Computed values

Calculations on F_O-C_Si in alpha-quartz O₂Si (P3₂21, No. 154) (charge 0, spin 1/2, about C1 symmetry, nucleus: C with 3 O at 1.34 to 1.37 Å, part of the defect and with the most spin) with DD-PBE0 on HSE06 geometries yield an isotropic ¹³C hyperfine coupling a of 485 MHz, an axial ¹³C hyperfine coupling b (A∥ = a + 2b) of 72.9 MHz and a net spin on the atom (in its Voronoi cell) of 0.688 electrons.

Calculations on (Sc, P) co-doped anatase TiO₂ (1 Sc_Ti + 1 P_Ti in 8 f.u.) (stress-free Cm phase, most stable arrangement tested, ideal anatase frame with a ≤ b) with LDA (remark: not checked against measurements) yield a lattice constant a of 3.580 Å, a lattice constant b of 3.722 Å, a lattice constant c of 9.881 Å and a volume per formula unit of 32.92 Å³.

Calculations on the aqueous-phase reaction between HF and SiCl(OH)₃ forming HCl and SiF(OH)₃ (1 M undissociated species in pure water, implicit solvent only) with PBE0-D3(BJ)/SMD//B3LYP-D4 (remark: checked against only a few measurements; the continuum hydrates HF too weakly) yield a Gibbs energy of reaction at 25 °C of -37.5 kJ/mol.

With PBEsol, we obtain for Ta_2 on TiN(111):O, with O in all sites of the next N layer (unreacted with the surface) (remark: the same calculation in r2SCAN+rVV10 missed its lab check; rests on an intact structure that is metastable against reacting with the surface; its magnetic state differs between methods; an idealized termination) an energy of the heaped or upright form less the flat-lying form of 1.29 eV.